{"compound": "bare amorphous InGaZnO4", "system": "Ga atom (in C4H10Ga; bonded to 2 C, and to 2 O of the surface) of reacted GaEt3 (split into C4H10Ga (on O) and C2H5 (on Ga)), coverage 0.86 per nm²", "method": "HSE06 ΔSCF on r²SCAN+rVV10 geometries", "remark": "its lab check passed, but had no case like this; one small patch, and a learned potential made the glass; its calibration, in a metal, may not carry over; other products may be lower", "Ga 2p3/2 core-level binding energy (CLBE, from the surface's pre-adsorption vacuum level, aligned to one measured peak) [eV]": 1122.19}